When a free-standing (112) film of 8 cation layers cut from tetragonal (P42/nmc) Hf0.5Zr0.5O2 (indexed on a 3.6 × 3.6 × 5.2 Å cell, Hf and Zr in alternate planes, with 1 × (O added as a peroxide) on each face per 37 Å² cell) is calculated with PBEsol on r²SCAN+rVV10 geometries (remark: not checked against measurements), the surface energy γ (mean of both faces, relative to the crystal and free O2 at 0 K) is 1.35 J m⁻², the formation energy relative to monoclinic P21/c bulk and gas-phase O<sub>2</sub> at 0 K is 492.6 meV per cation, the parent-crystal ΔE vs. bulk monoclinic (P21/c) is 106.6 meV per cation and the absolute difference in E<sub>vac</sub> between the top and bottom surfaces is 0.00 eV. When a vacuum-separated HfO<sub>2</sub> (110) slab containing 8 cation planes and constructed from the non-centrosymmetric orthorhombic structure (space group Pca2_1) (top and bottom surfaces each with 3 adsorbed H<sub>2</sub>O per 36 Å² cell, polar direction c) is calculated with r²SCAN on r²SCAN+rVV10 geometries (remark: the same calculation in r2SCAN+rVV10 missed its lab check), the surface energy γ (mean of both faces, relative to the crystal and free H2O at 0 K) is -0.37 J m⁻² and the ΔE per adsorbed H<sub>2</sub>O with respect to the clean film (negative when adsorption is favored) is -1.667 eV.